First-principles data

formula, system, functional, remark, shortest distance from the molecule's O to the surface's Mo [Å], shortest distance from the molecule's Mo to the surface's Mo [Å], height of the precursor's Mo above the undisturbed layer's top heavy atom [Å], net Bader charge of the adsorbed molecule [e]
clean (110) surface of molybdenum, "MoOF4 adsorbed on a full inhibitor layer of (dimethylamino)trimethylsilane (bound by SiMe3(NMe2) → SiC5H14N* + ½ H2; 2.0 per nm²), in-plane cell area 1.54 nm²", r2SCAN+rVV10, "the inhibitors move aside, over an unknown barrier", 2.03, 2.43, -2.5, -2.18